First-principles data

| Formula | Symmetry | System | Functional | Net magnetic moment [μB/atom] |
|---|---|---|---|---|
| CrC2 | P6/mmm | lattice parameters set to CrB2 values | HSE06 | 0.90 |